Co3V2O8 (P-1) by HSE06 => maximum site-projected spin moment 2.661 μ_B
PtMnS<sub>4</sub> (P2/m) by HSE06 (remark: not the ground state) => maximum site-projected spin moment 3.449 μ_B
CoGe<sub>2</sub>I<sub>6</sub> (C2/m) by HSE06 => maximum site-projected spin moment 2.662 μ_B
Ba2HoSbO6 (Fm-3m), -4.5% biaxial strain in the (001) plane by r2SCAN (remark: not the ground state) => maximum site-projected spin moment 3.889 μ_B, half-trace of the in-plane stress tensor (compression negative) -18.24 GPa